First-principles data

formula & case & functional & remark & energy change from the stoichiometric interface (relative to F2 at 0 K, uncorrected) [eV per F added] \\
\hline
a shorted capacitor of polar (Pca21) ZrO2 (001) between Ti-ended TiN(111) electrodes & 8 cation planes thick, rock-salt TiN strained to fit the film, abrupt single-domain model, polarization counted from cubic fluorite, with 1/2 F added for each outermost cation at its top interface, polarized toward the top interface & RPBE on r2SCAN+rVV10 geometries & not checked against measurements; includes any change in the interface's reconstruction & -4.30 \\